First-principles data

[ωB97M-V/SMD//B3LYP-D4] the aqueous cleavage of the Hf-O bond of Hf(OH)3-OHf(OH)3 (a cluster model of HfO2) by HF2⁻, no further explicit waters, etchant at 1 mol/L, a path on which the metal first binds the new group (remark: this method missed its lab check; includes the metal's uptake of water; the metal may hold too few waters; with so few waters the separated reactants lie too high, so the etchant seems too reactive; forms with a further bridge, which can be much lower, were left out): electronic energy of TS3 (H transfer) relative to the separated reactants = -118.4 kJ/mol
[ωB97M-V/SMD//B3LYP-D4] wet chemical oxidation of the Ga-P bond in GaP (cluster model Ga(OH)2(H2O)-PH2) by aqueous H2O2, +1 explicit H2O, [etchant] = 1 M, multi-step oxidation mechanism (remark: this method missed its lab check; probably too high, as this functional overestimates saddles with a long O-O bond; includes the metal's uptake of water; the metal may hold too few waters): electronic energy of the third transition state relative to the separated reactants (P-O forms, Ga-P breaks, O-O breaks and H transfer) = 49.9 kJ/mol
[ωB97M-V/SMD//B3LYP-D4] aqueous Si–N bond breaking in Si(NH2)F2–N(SiH3)2 (model cluster for silicon nitride) by the HO2⁻ ion without breaking its O–O bond, 3 additional explicit water molecules, 1 M etchant, associative mechanism (remark: this method missed its lab check; the vibrations don't confirm a saddle): electronic energy of TS3 (Si–O bond formation) relative to separated reactants = -71.1 kJ/mol